Calculated properties

formula & method & C-H distance (broken bond, in the product) [Å] & C-H Mayer bond order (broken bond, in the product) & Ta-C distance (new bond in the product) [Å] & Ta-C Mayer bond order (new bond in the product) & Ta-H distance (new bond in the product) [Å] & Ta-H Mayer bond order (new bond in the product) \\
\hline
the gas-phase oxidative addition TaHCp2 + CH4 → TaH2(CH3)Cp2 & ωB97X-D3(BJ) & 2.32 & 0.00 & 2.28 & 1.01 & 1.76 & 0.91 \\